First-principles data

## Sc4NiGe3 in No. 25
r²SCAN results
states at the Fermi level per eV per atom of its element (Sc 3d): 0.85
states at the Fermi level per eV per atom of its element (Ni 3d): 0.47
states at the Fermi level per eV per atom of its element (Ge 4s): 0.009
states at the Fermi level per eV per atom of its element (Ge 4p): 0.36

## Cu3Ti8S16 in C2/m
r²SCAN results
states at the Fermi level per eV per atom of its element (Cu 3d): 0.16
states at the Fermi level per eV per atom of its element (Ti 3d): 1.04
states at the Fermi level per eV per atom of its element (S 3p): 0.12

## Hf2TaPd in No. 123
r²SCAN results
states at the Fermi level per eV per atom of its element (Hf 5d): 0.60
states at the Fermi level per eV per atom of its element (Ta 5d): 0.78
states at the Fermi level per eV per atom of its element (Pd 4d): 0.17

## La3Cu4As4O2 in No. 139
r²SCAN results
states at the Fermi level per eV per atom of its element (La 5d): 0.092
states at the Fermi level per eV per atom of its element (La 4f): 0.064
states at the Fermi level per eV per atom of its element (Cu 3d): 0.15
states at the Fermi level per eV per atom of its element (As 4s): 0.013
states at the Fermi level per eV per atom of its element (As 4p): 0.41
states at the Fermi level per eV per atom of its element (O 2p): 0.025

## CaCdSn in No. 189
r²SCAN results
states at the Fermi level per eV per atom of its element (Ca 3d): 0.053
states at the Fermi level per eV per atom of its element (Cd 4d): 0.003
states at the Fermi level per eV per atom of its element (Sn 5s): 0.020
states at the Fermi level per eV per atom of its element (Sn 5p): 0.10

## FeRh2Pt8 in C2/m
r²SCAN results
states at the Fermi level per eV per atom of its element (Fe 3d): 0.43
states at the Fermi level per eV per atom of its element (Rh 4d): 1.51
states at the Fermi level per eV per atom of its element (Pt 5d): 0.89

## ordered Cs0.5Na0.5N2 in No. 141
r²SCAN results
states at the Fermi level per eV per atom of its element (N 2p): 0.43

## LaNiPtGa2 in No. 129
r²SCAN results
states at the Fermi level per eV per atom of its element (La 5d): 0.74
states at the Fermi level per eV per atom of its element (La 4f): 0.081
states at the Fermi level per eV per atom of its element (Ni 3d): 0.51
states at the Fermi level per eV per atom of its element (Pt 5d): 0.22
states at the Fermi level per eV per atom of its element (Ga 4s): 0.039
states at the Fermi level per eV per atom of its element (Ga 4p): 0.51

## Sc4PSe3 in No. 139
r²SCAN results
states at the Fermi level per eV per atom of its element (Sc 3d): 0.71
states at the Fermi level per eV per atom of its element (P 3p): 0.050
states at the Fermi level per eV per atom of its element (Se 4p): 0.048

## LaIr2GeAs in P4/nmm
r²SCAN results
states at the Fermi level per eV per atom of its element (As 4p): 0.19

## Pd5Ga2 in Pnma
r²SCAN results
states at the Fermi level per eV per atom of its element (Pd 4d): 0.19
states at the Fermi level per eV per atom of its element (Ga 4s): 0.071
states at the Fermi level per eV per atom of its element (Ga 4p): 0.22

## La7AsBr12 in R-3
r2SCAN+rVV10 results
states at the Fermi level per eV per atom of its element (La 5d): 0.57
states at the Fermi level per eV per atom of its element (La 4f): 0.082
states at the Fermi level per eV per atom of its element (As 4s): 0.00
states at the Fermi level per eV per atom of its element (As 4p): 0.020
states at the Fermi level per eV per atom of its element (Br 4p): 0.032